Crystal; Space group; Case; Method; Remark; Result
hexagonal chromium disilicide; -; substitutional hafnium impurity at the chromium site, 1 in every 9 substituted; hybrid DFT (HSE06); doubtful: it includes the strain energy of another functional's geometry; substitution energy E_sub 0.6 eV
LaPt₃Sn; No. 3; substitutional gallium impurity at the tin site, 1 in every 6 substituted; hybrid DFT (HSE06); doubtful: it includes the strain energy of another functional's geometry; substitution energy E_sub -0.3 eV
B₃C₄Lu₄; No. 10; -; DFT (r2SCAN); -; N(E) within ~0.4 eV of E_F 0.195 states/eV per atom
H₆PdRb₂; No. 225; substitutional strontium impurity at the rubidium site, 1 in every 8 substituted; DSH; doubtful; "net spin magnetic moment per cell 0.250 Bohr magnetons; largest atomic spin magnetic moment 0.018 Bohr magnetons"
lead(IV) oxide (PbO₂); No. 62; (100) surface, 8.1 Å slab; WC; -; N(E) within ~0.2 eV of E_F 0.235 states/eV per atom
BaO₈SrW₂(100) slab; No. 119; 7.8 Å slab; vdW-DF3-opt1; -; VBM depth below vacuum 7.4 eV
Cd₂S₂Se₃Zn₃; No. 44; -; HISS; -; calculated band gap 2.4 eV
aluminium arsenate (AlAsO₄); No. 65; (100) surface, 6.0 Å slab; MACE-MPA-0 (machine-learned potential); -; surface energy 1.4 J/m2
MoNbZr; No. 74; substitutional tungsten impurity at the molybdenum site, doped with 8.33% tungsten; hybrid DFT (HSE06); -; N(E) within ~0.4 eV of E_F 0.908 states/eV per atom
TiV; P4/nmm; (001) surface, 12.9 Å film; DFT-PBEsol; -; surface energy 1.6 J/m2
In2SnSe; I-42d; (110) surface, 6.7 Å film; TASK; -; VBM depth below vacuum 4.5 eV
CoNbP; No. 157; neutral vacancy on the niobium sublattice, pure-element reservoirs, 27-atom supercell; AM05; doubtful: it includes the strain energy of another functional's geometry; ΔE_f 2.0 eV
B11 TiAu; P4/nmm; Mo substituting for Au, 1 in 16; DFT (r2SCAN); -; "lattice parameter along the a axis 3.347 Å; lattice constant c 6.021 Å; average nearest-neighbor distance at the 14-coordinate dopant site 3.020 Å; ΔV/V (per-atom volumes) 0.195 %"
AgHfSc; -; (001) thin film, ~12 Å slab cut parallel to {001} of the tetragonal parent structure, with Li occupying the outermost Sc sites; DFT (LDA); -; N(E) within ~0.2 eV of E_F 0.966 states/eV per atom
MgNiRh₂; No. 119; neutral vacancy on the rhodium sublattice (site 2 of 2), pure-element reservoirs, 32-atom supercell; r²SCAN+rVV10; -; ΔE_f 1.5 eV
S₅SeTa₂W; No. 8; atomically thin sheet, 2 layers thick; r²SCAN+D3(BJ); -; "mean distance to the closest neighbouring atom 2.439 Å; geometric thickness (center to center of the outermost atoms) 9.424 Å; average layer spacing d_avg 6.161 Å"